- VO (space group Pmmn, #59): DFT (r2SCAN) density 5.72 g/cm3, decomposition energy (negative if stable) 35 meV atom⁻¹, cohesive energy (E$_{coh}$) 5.98 eV/atom; vs experiment: VO (Fm-3m): density 5.76 g/cm³ (288 to 298 K), cohesive energy 1195 kJ/mol (heats of formation)
- IrSi$_2$ (space group Fm$\bar{3}$m, #225): r2SCAN, from the Fermi surface direction-averaged plasma frequency 6.54 eV